formula, space group, system, functional, remark, result
Ta, Im3̄m, "surface step with line direction [001] on the (110) plane, unreconstructed, one layer high, from the vicinal (320) surface with terraces 11.6 Å wide, for the Ta atom with 8 neighbours within 3.41 Å", PBEsol, -, outward displacement from the bulk site (normal to the vicinal surface) -0.28 Å; mean change in its bond lengths from the bulk -3.4 %; centre of its occupied d states (relative to the Fermi level) -1.55 eV
zinc-blende Si₀.₅Ge₀.₅, -, "hydrogen in an interstitial position (Hᵢ), an ordered alloy, net spin 0 μB at charge +1 and 1 μB at charge 0, in a metastable form at charge 0", HSE06 + one-dimensional multiphonon theory, "one charge is never the lowest (negative U); from an extrapolated curve; other routes probably dominate; such values missed their lab check badly, and real capture can be far faster", direct multiphonon capture cross-section at 300 K (electron capture at charge +1) 2.9e-15 cm²; direct multiphonon capture cross-section at 150 K (electron capture at charge +1) 1.1e-15 cm²; direct multiphonon capture cross-section at 450 K (electron capture at charge +1) 6.1e-15 cm²; direct multiphonon capture coefficient at 300 K (electron capture at charge +1) 5.9e-08 cm³/s; activation energy of the capture cross-section near 300 K (electron capture at charge +1) 0.05 eV
low-density amorphous InGaZnO₄ (4.75 g/cm³), -, "O atom (bonded to 2 In and 1 Ga at 1.89 to 2.04 Å), defect-free, quenched sample 8", LAK on r2SCAN geometries, such values missed their lab check; a learned potential made the glass, quadrupole coupling C_Q of ¹⁷O 4.25 MHz
a-InGaZnO (In:Ga:Zn = 2:1:1), -, "O atom (bonded to 2 In, 1 Ga and 1 Zn at 1.90 to 2.32 Å), defect-free, quenched sample 2", r2SCAN, such values missed their lab check; a learned potential made the glass, quadrupole coupling C_Q of ¹⁷O -2.06 MHz; field-gradient asymmetry η 0.72
4-atom Pt cluster on the bare TaC(100) surface, -, "lowest form found, unreacted with the surface", RPBE, the same calculation in r2SCAN+rVV10 missed its lab check, binding energy per atom against isolated adatoms (positive if bound) 0.41 eV; energy to detach one atom as an isolated adatom 0.64 eV; energy per atom relative to the bulk metal 0.26 eV; binding energy per atom against free atoms (positive if bound) 4.57 eV; energy to split into adsorbed clusters of 2 and 2 atoms 0.67 eV
reaction B2* → 2 B* on Ru/Si-terminated CsCl-type RuSi(110), -, -, harmonic transition-state theory on rev-vdW-DF2, this method missed its lab check on barriers, "log10 of the forward rate constant in s⁻¹ (200 °C) 6.6; log10 of the forward rate constant in s⁻¹ (300 °C) 7.7; log10 of the forward rate constant in s⁻¹ (400 °C) 8.5; log10 of the backward rate constant in s⁻¹ (300 °C, per site at unit coverages) 11.0"
the gas-phase ion-pair formation e⁻ + Ge(CH2SiMe3)Cl3 → GeCl3⁻ + CH2SiMe3⁺ (rearranged) + e⁻, -, -, ωB97M-V//ωB97X-D3(BJ), not checked against measurements, thermochemical threshold energy at 0 K 5.90 eV
amorphous Al2O3 on amorphous In3GaZn2O8, -, Ga atom (bonded to 4 O at 1.81 to 1.90 Å; 2.5 Å from the defect's centre; 3.3 Å into the amorphous In3GaZn2O8 from the interface) at an O vacancy (charge +2; 2.8 Å into the amorphous In3GaZn2O8 from the interface) in a stack, r2SCAN ΔSCF on HSE06 geometries, atoms' shifts narrowly missed their lab check; one small model of the interface; includes a wider rearrangement of the stack; atoms move off their sites, core-level Ga 2p binding-energy shift (relative to the mean line inside the amorphous In3GaZn2O8 without the defect) 0.28 eV
TiSi2, Cmcm, "randomly placed Si vacancies, 6.1 per 100 lattice sites, or 9% of the Si sites", PBEsol, -, "root-mean-square displacement of the atoms from their lattice sites 0.08 Å; largest principal strain against the perfect crystal at equal volume (in any cell, uncertain by up to 2 points) 0.6 %"
intermetallic CuAl₂, I4/mcm, He bound to the Cu vacancy, r2SCAN+rVV10 on rescaled r2SCAN geometries, not checked against measurements, log10 of the vacancies per host atom needed to trap half of the He (100 °C) -9.4; log10 of the vacancies per host atom needed to trap half of the He (400 °C) -5.9; log10 of the vacancies per host atom needed to trap half of the He (800 °C) -4.2
"(2×1) Si(100) with H on every dimer atom, one each", -, "etch step (*Si)2(*SiH)Si(OH) + H2O(g) + H2O(g) → (*Si)(*SiH)Si(OH)2 + *SiH + H2O(g) (H2O breaking the Si-Si back bond, with a second H2O as the proton's relay), 1.18 nm² cell", RPBE//r2SCAN+rVV10, not checked against measurements, "co-adsorption energy of both molecules before reaction (negative if bound) -0.15 eV; reaction energy (from the separated reactants to the separated products) 0.20 eV; reaction energy (from the separated reactants to the separated products, at the best site found) 0.17 eV; reaction energy (from the separated reactants to the adsorbed products, before desorption) 0.26 eV; desorption energy of the gaseous product -0.06 eV"
gas-phase reaction AlMe2Et → AlMe2 + Et, -, -, r2SCAN-D4//PBE0-D3(BJ), not checked against measurements, bond dissociation enthalpy at 298 K 291.5 kJ/mol
4H-SiC, P63mc, "B on C's site next to interstitial O, 4H polytype, charge +1, on the C site with 4 Si at 1.89 Å, atom: O with 1 B at 1.38 Å and 2 Si at 1.75 to 1.76 Å, part of the defect", r2SCAN ΔSCF, such values missed their lab check, core-level O 1s binding-energy shift (relative to O on C's site at charge +2) -0.68 eV; initial-state part of the O 1s shift (relative to O on C's site at charge +2) -1.67 eV; final-state (screening) part of the O 1s shift (relative to O on C's site at charge +2) 0.99 eV
cluster of 4 Ag atoms on the bare monoclinic HfO₂(1̄11) surface, -, "lowest form found, unreacted with the surface", r2SCAN+rVV10, this method missed its lab check, binding energy per atom against isolated adatoms (positive if bound) 1.00 eV; energy to detach one atom as an isolated adatom 1.55 eV; energy per atom relative to the bulk metal 1.19 eV; binding energy per atom against free atoms (positive if bound) 1.98 eV; energy to split into adsorbed clusters of 2 and 2 atoms 0.62 eV
am-SiO₂ with a surface OH concentration of 4.1 per nm², -, "C atom (in a molecule with no bond to the surface; bonded to 2 H, O and C) of intact adsorbed EtOH, coverage 0.69 per nm²", r2SCAN ΔSCF on r2SCAN+rVV10 geometries, "its lab check passed, but had no case like this; one small patch, and a learned potential made the glass; the surface is metastable, as it has a lower form", "core-level C 1s binding energy (from the vacuum level of the adsorbate-free surface, calibrated to one measured line) 292.15 eV"
wurtzite GaN, P63mc, "vacancy of N next to interstitial H, net spin 0 μB at charge +2 and 1 μB at charge +1", HISS, one charge is never the lowest (negative U), mass-weighted displacement ΔQ between the charge states (+2/+1) 3.07 amu^½ Å; largest displacement of an atom between the charge states (+2/+1) 0.82 Å